- Ga4AlAs2P2Sb (Cm, #8): DFT-PBEsol E_form -0.3 eV atom⁻¹
- rhombohedral CdSnO3: DFT-PBEsol E_form -1.5 eV atom⁻¹